Computed values

Crystal	Theory	Remark	Base-10 logarithm of the forward reaction rate constant in s⁻¹ at 200 °C	Base-10 logarithm of the forward reaction rate constant in s⁻¹ at 300 °C	Base-10 logarithm of the forward reaction rate constant in s⁻¹ at 400 °C	300 °C reverse rate constant per site at unit coverages, log10(k/s⁻¹)	log10 of the reactive sticking coefficient at 300 °C
loss of one H atom from adsorbed (CH3)2NNH2 to the Ru(0001) surface, leaving CH3N(CH2)NH2* and H*	harmonic transition-state theory on rev-vdW-DF2	this method missed its lab check on barriers	8.1	8.9	9.5	3.9	0.0